Calculated properties

amorphous SiO2 on (001) β-Ga2O3, Si atom (bonded to 4 O at 1.62 to 1.63 Å; 5.8 Å into the amorphous SiO2 from the interface) in a stack by PBEsol ΔSCF on HSE06 geometries (remark: atoms' shifts narrowly missed their lab check; one small model of the interface; the frozen core made Si's shifts 12% too large in test molecules) → Si 2p XPS peak shift towards higher binding energy from the average position inside the amorphous SiO2 0.01 eV, initial-state ΔBE(Si 2p) vs. mean line in the a-SiO2 interior 0.02 eV, final-state contribution to the Si 2p core-level shift relative to the mean line inside the amorphous SiO2 -0.01 eV
aqueous conversion of [Co(OH)(H2O)5]⁺ (octahedral, quartet) to [Co(OH)(H2O)3]⁺ (tetrahedral, quartet), mass-balanced with liquid-phase water by PBE0-D3(BJ)/SMD//B3LYP-D4 with no outer waters (remark: not checked against measurements) → change in standard Gibbs free energy at 25 °C 6.9 kJ/mol
gaseous Ga(CH3)3 by ωB97M-V//r2SCAN+rVV10 (remark: only r2SCAN+rVV10 has a lab check's verdict) → dimerization energy per dimer, negative if bound -0.30 eV
Ni at the Σ5 (210)[001] symmetric tilt grain boundary in fcc Rh, on Rh sites, solute coverage 6.19 atoms/nm² by PBEsol + Landauer transport (remark: the same calculation in r2SCAN missed its lab check on pure metals' clean boundaries; the solute changed the boundary's structure; what a magnetic solute adds depends strongly on the functional; the functionals differ on the solute's moment; may not be converged; its magnetic state is unsure) → spin-resolved specific resistance (spin up) 0.812 fΩ m², spin-down RA product 0.812 fΩ m²
cubic intermetallic NiAl [Pm-3m], freestanding 0.72-nm-thick (100)-oriented thin film, ordered array of 6.1 chlorine adatoms per nm² on the upper face of 5 atomic layers ending in aluminum on both sides by r²SCAN → optimized spacing between layers 1 and 2, counted from the top surface 1.315 angstrom, optimized spacing between layers 2 and 3, counted from the top surface 1.514 angstrom, optimized spacing between layers 3 and 4, counted from the top surface 1.495 angstrom
wurtzite AlN [P63mc], Mg on Al's site next to Si on Al's site, in its lowest form at each charge by DD-r2SCAN (remark: not checked against measurements) → E(+/0) - E_VBM 0.71 eV, pressure coefficient of the (+1/0) transition level relative to the valence band maximum -5 meV/GPa, pressure coefficient of EC − ε(+1/0) 49 meV/GPa
gas-phase dissociation cyclopentanone → C5H7O (SMILES O=C1[CH]CCC1) + H by r2SCAN-D4//ωB97X-D3(BJ) (remark: not checked against measurements) → energy required to break the bond at T = 0 K 3.62 eV
amorphous mixed oxide of indium, gallium and zinc in the atomic proportions 3:2:1, O atom (bonded to 1 In and 2 Ga; 3.56 Å from the defect) at an O vacancy holding one H (charge -1; as H on metal; the missing O was bonded to 2 In and 1 Zn; nearest metals In at 2.0 Å, Zn at 2.3 Å, In at 2.5 Å, Ga at 2.8 Å and Ga at 3.4 Å) by HSE06 on r2SCAN geometries (remark: such values missed their lab check; a learned potential made the glass; it may ionize in a larger cell; metals trap two of the electrons, and in HSE06 such forms are almost never as stable as charge +1) → ¹⁷O quadrupole coupling C_Q (eQV_zz/h) 5.77 MHz